Calculated properties

| compound | symmetry | case | functional | remark | result |
|---|---|---|---|---|---|
| SnReS$_{4}$ | P$\bar{6}$m2 | - | DFT-LDA | - | mean density of states in a window of roughly ±0.2 eV centred on E$_{F}$ 0.378 states/eV per atom |
| Bi2FeGaO6 | R3 | - | GGA-PBEsol | - | volumetric mass density 8.675 g/cm³; average distance from each atom to its closest neighbor 2.015 angstrom; lattice parameter a 5.550 angstrom; lattice parameter c 13.77 angstrom; avg. NN distance at the Bi site (3 neighbors) 2.309 angstrom |
| ZrGeO$_{4}$ | Pmn2$_{1}$ | - | r²SCAN | - | longest Zr bond length in the first coordination shell 2.143 angstrom |
| LiInO$_{2}$ | R$\bar{3}$m | - | GGA-PBEsol | - | conduction-band effective mass 0.32 m₀ |
| SnSeO$_{4}$ | Pnma | - | GGA-PBE | - | calculated band gap 2.72 eV |
| Ag$_{2}$PbO$_{2}$ | C2/c | +1.5% biaxial strain in the (001) plane | CHGNet 0.3.0 (machine-learned potential) | - | strain energy 0.842 meV per atom; mean in-plane normal stress in the tension-positive convention 0.459 GPa |
| SnSi3CGe3 | R3m | - | r²SCAN | - | volume per atom 19.6 Å^3/atom |
| KTi2CP | P4mm | -2.25% biaxial strain in the (110) plane | DFT-LDA | without LO-TO splitting | top zone-centre optical mode 637 cm-1 |
| Co$_{2}$NiSi$_{6}$ | I4/mmm | +1% biaxial strain in the (100) plane | optB88-vdW | - | calculated band gap 0.00 eV |
| ordered Sc$_{0.5}$Ga$_{0.5}$N | P3m1 | - | GW (G₀W₀@PBE) | - | calculated lowest direct bandgap 3.204 eV |
| GaIn$_{5}$P$_{3}$As$_{3}$ | P3m1 | - | PET-OMat-S (machine-learned potential) | - | formation energy from the elements -0.23 eV/atom |
| RuCo$_{2}$NiSi$_{8}$ | C2/m | -1% biaxial strain in the (010) plane | GGA-PBE | - | longest Ru bond length in the first coordination shell 2.449 angstrom; ε$_{⊥}$ (normal to the (010) plane) 1.054 % |